{"formula": "RuCp2 adsorbed on bare wurtzite ZnO(10-10)", "case": "not dissociated, surface concentration 0.75E14 cm-2", "xc": "r2SCAN+rVV10", "d_min(Ru_ads-Zn_surf) [Å]": 2.92, "largest Ru-C bond length change upon adsorption [Å]": 0.041, "maximum adsorption-induced C–C bond length change [Å]": 0.012}